DFT results

Al₂Si₂S₅O (space group Cm) was studied in BEEF-vdW (remark: doubtful), where its hole effective mass (harmonic mean over directions) equals 0.647 m0. a (101̄0)-oriented ZrCrGe surface (space group P6̄2m) (slab thickness = 11.7 Å) was studied in GGA-PBEsol, where its WF equals 3.78 eV. Within r²SCAN, RbAgZnS2 (space group Cmme) is found to have a cell volume per atom of 25.2 Å³ per atom. Within LDA, a (010)-oriented Ti₄MoBi surface (space group C2/m) (slab thickness = 3.4 Å) (remark: doubtful: it includes the strain energy of another functional's geometry) is found to have a surface energy per unit area of 2.09 J/m². Within GGA-PBEsol, the (100) surface of AgAlO2 (space group Pna21) (13.4 Å film) is found to have a surface energy per unit area of 1.16 J/m². Within mBEEF, the (100) surface of Sc2Te3 (space group Fddd) (6.1 Å film) is found to have an ionization potential of 5.11 eV. Within r2SCAN+SOC, a (101̄0)-oriented In₂AlPAs₂ surface (space group P3̄m1) (slab thickness = 10.0 Å) is found to have an average DOS within approximately ±0.2 eV of the Fermi level of 0.267 states/eV per atom. Within SevenNet-0 (machine-learned potential), a (010)-oriented ZrTiNbN₃ surface (space group C2/c) (slab thickness = 9.3 Å) is found to have a surface energy per unit area of 2.07 J/m². Within r²SCAN, SrRuSn₃ (space group I4mm) is found to have a formation enthalpy of -0.37 eV per atom. a (0001)-oriented AcAt₃ surface (space group P6₃/m) (slab thickness = 9.8 Å) was studied in GGA-PBEsol, where its electron affinity equals 2.88 eV. LaY5PSb5 (space group Cm) was studied in GGA-PBEsol, where its cell volume per atom equals 28.2 Å³ per atom. SnSiC₄N₈ (space group P4̄3m) was studied in r²SCAN, where its electron band mass equals 1.83 m0. Within r²SCAN, a (001)-oriented BaPtGe surface (space group P2₁3) (slab thickness = 6.7 Å) is found to have a mean nearest-neighbour distance of 2.614 Å, a film thickness t from the outermost nuclear positions of 5.333 Å and a smallest interatomic separation of 2.383 Å. Gallium on the aluminum site in CrCuAl (space group P4/nmm) (site fraction 1/8) was studied in WC, where its average DOS within approximately ±0.4 eV of the Fermi level equals 0.463 states/eV per atom. Ag2CuAl5 (space group Cmmm) was studied in GGA-PBEsol, where its cell volume per atom equals 15.5 Å³ per atom. Within GGA-PBEsol, Ti₂PtSi₂ (space group P4/mbm) is found to have an elastic tensor component C33 of 226.4 GPa, an elastic tensor component C44 of 125.0 GPa, a νH of 0.258, a longitudinal sound speed in the polycrystalline material of 6.372 km/s, a vt (polycrystal) of 3.639 km/s and an elastic Debye temperature θD of 493.9 K.